Q: What does GFN1-xTB (tight binding) give for In$_7$P$_5$As$_2$ [C2] (C2 site ordering, fraction of unlike pairs = 43%)?
A: The energy relative to the C2 ordering with 48% unlike pairs is 1.625 meV per atom.